Crystal & Space group & Case & experiment & Method & Result \\
\hline
MgPd$_{5}$Sb & P4/mmm & - & - & DFT (r2SCAN) & bulk modulus B 140 GPa \\
Ca$_{8}$In$_{15}$AsO$_{32}$ & R-3m & NSP calculation & - & r2SCANh & formation energy -2.19 eV/atom \\
Cd$_{2}$ZnSe$_{3}$ & Cc & carriers: holes & - & HSE06 with spin-orbit coupling where it matters, averaged at 300 K, over all directions & HSE06 mean hole effective mass m$_{h}$* 0.70 m_0 \\
CuGePS & Pca21 & - & - & DD-r2SCANH with spin-orbit coupling & DD-r²SCANH direct–fundamental gap difference E$_{g}$,dir − E$_{g}$ 0.28 eV \\
Ti$_{2}$Ge & I4/mcm & - & - & DFT (r2SCAN) & cell volume per atom 16.1 A^3/atom \\
KV$_{3}$O$_{8}$ & P2$_{1}$/m & - & - & r2SCAN+rVV10 & bulk modulus B 39 GPa \\
Na$_{2}$BeSiO$_{4}$ & P2$_{1}$/c & - & - & hybrid DFT (HSE06) & computed minimum direct band gap 6.66 eV \\
keutschite (AgCu$_{2}$AsS$_{4}$) & - & - & - & DFT (r2SCAN) & bulk modulus B 74 GPa \\
Mg6Ir & Cmcm & - & - & DFT (r2SCAN) & bulk modulus B 57 GPa \\
ScIn$_{3}$S$_{6}$ & R3 & start: r²SCAN & - & GW (G0W0@r2SCAN) & computed energy band gap 2.47 eV \\
SrHfO$_{3}$ & Pnma & - & - & an estimate of Ce³⁺'s light (r2SCAN+U ΔSCF and a learned potential's force constants, scaled to measurement) & predicted energy of the 5d–4f luminescence of Ce³⁺ 3.12 eV \\
Pr3Ni4Ga2 & C2/m & (001) surface & - & RPA, on RPBE's structures & E$_{ads}$^RPA(CO) -1.41 eV \\
SrVTeO6 & P-31c & - & - & DFT (r2SCAN) & shear elastic modulus 45 GPa; modulus of elasticity 118 GPa \\
Cu$_{7}$Ag & Pmmm & neutral copper vacancy defect & - & DFT (r2SCAN) & change in total cell magnetization due to one vacancy 0.00 μB \\
Be$_{2}$Si$_{2}$AsP$_{3}$ & C2 & substitutional copper impurity at the silicon site & - & the study of a defect (r2SCAN, against HSE06's band edges) & ΔH$_{f}$ of the defect at E$_{F}$ = E$_{VBM}$ + E$_{g}$/2 in its most favorable growth limit 1.99 eV; defect formation energy E$_{f}$ (most stable site, E$_{F}$ at mid-gap, growth conditions favoring the defect) 1.99 eV \\
Zr$_{4}$NiZn & I422 & (111) facet, NSP calculation & - & DFT (r2SCAN) & surface energy 1.78 J/m² \\
Cd$_{2}$BeO$_{3}$ & Cmc2$_{1}$ & - & - & hybrid DFT (HSE06) & computed minimum direct band gap 2.41 eV \\
Tl$_{2}$HfO$_{3}$ & P2$_{1}$/m & - & - & hybrid DFT (HSE06) & computed minimum direct band gap 2.39 eV; computed SOC-corrected band gap 1.90 eV \\
La2GeS5 & P21/c & - & - & HISS & computed bandgap energy E$_{g}$ from HISS 3.41 eV; computed E$_{g}$^dir − E$_{g}$ (HISS) 0.20 eV \\
Co4AlSi3 & R3 & (2-1-13) surface & - & DFT (r2SCAN) & surface energy 2.11 J/m² \\
SrCoRuO$_{5}$ & P2$_{1}$/c & (120) facet & - & DFT (r2SCAN) & surface energy 0.64 J/m² \\
MnI$_{2}$ & P-3m1 & - & formation enthalpy = -59 kcal/mol (298 K) & r2SCAN+rVV10 & formation energy -0.81 eV/atom \\
Fe$_{6}$AlGe & P4/mmm & - & - & DFT (r2SCAN) & maximum atomic magnetic moment μ$_{max}$ 2.59 μB; spontaneous magnetization 1.45 T \\
Pd$_{2}$Ag$_{2}$Al & I4/mmm & - & - & DFT (r2SCAN) & net magnetic moment μ 0.00 Bohr magnetons per atom \\